DFT results

[DFT-r2SCAN] BiPd2Y5 (I4/mcm): permittivity at 633 nm (ε1) = -3.6, permittivity at 633 nm (ε2) = 13
[r²SCAN+rVV10] EuCs2I2Cl2 (I4/mmm): effective density of valence states at 300 K = 8.1e+20 per cm³, distance to the next valence band of its spin = 0.00 eV